ZrIr2In [I4/mmm], (100) surface, 4.3 Å film; PET-MAD-S 1.6 (machine-learned potential); E_surf 1.87 J m-2
BaAsF [Cmcm], (001) surface, 10.8 Å film; r2SCAN+SOC (remark: doubtful: it includes the strain energy of another functional's geometry); E_surf 0.43 J m-2
BaCdOS (11-20) [P6_3mc, no. 186], 6.3-Å-thick slab; GGA-PBEsol; E_surf 0.58 J m-2
CsO4Br (001) [I4_1/amd, no. 141], 11.1-Å-thick slab; r2SCAN+D3(BJ); E_surf 0.17 J m-2
CrB-type YGe (100), 10.6-Å-thick slab; r2SCAN+rVV10 (remark: doubtful: it includes the strain energy of another functional's geometry); E_surf 1.77 J m-2
NbMo [Pm-3m], (110) surface, 9.0 Å film; DFT-LDA (remark: doubtful: it includes the strain energy of another functional's geometry); E_surf 2.93 J m-2
ZrCrB (001) [P4/nmm, no. 129], 13.4-Å-thick slab; SevenNet-0 (machine-learned potential); E_surf 1.22 J m-2
Sc2HfGe2 (100) [P4/mbm, no. 127], 3.6-Å-thick slab; GGA-PBEsol; E_surf 1.98 J m-2
NaAuC2 (110) [P4/mmm, no. 123], 10.5-Å-thick slab; GGA-PBEsol; E_surf 0.18 J m-2
Ti4CuGa5 (101) [P4/m, no. 83], 13.1-Å-thick slab; GAM (remark: doubtful: it includes the strain energy of another functional's geometry); E_surf 2.43 J m-2
Lu2Ni2In (100) [P4/mbm, no. 127], 7.2-Å-thick slab; optB88-vdW (remark: doubtful: it includes the strain energy of another functional's geometry); E_surf 1.55 J m-2
ZrCu2Sn (10-10) [P6_3/mmc, no. 194], 3.7-Å-thick slab; r2SCAN+SOC (remark: doubtful: it includes the strain energy of another functional's geometry); E_surf 1.80 J m-2